O interstitial near the amorphous Al2O3/amorphous InGaZn4O7 interface, amorphous Al2O3 layer, 4.4 Å away from interface 1, bonded to 3 aluminum atom(s) when the charge is +2 and 4 when it is -2 / TASK (remark: one site in one model; one charge is only metastable; the glass itself may hold the carrier; the defect moves or rebonds away from this site; its depth differs with its charge; the same calculation in HSE06 missed its lab check) / (+1/0) charge transition level above the a-InGaZn4O7 VBM -0.15 eV
In on Hf's site near the interface of amorphous HfO2 on amorphous InGaZn4O7, 6.0 Å into the amorphous HfO2 from interface 2, at a site bonded to 6 O / TASK (remark: one site in one model; a metastable level in HSE06; involves a charge at which the stack's own anions bond to each other; the same calculation in HSE06 missed its lab check) / (+1/0) charge transition level above the a-InGaZn4O7 VBM 0.85 eV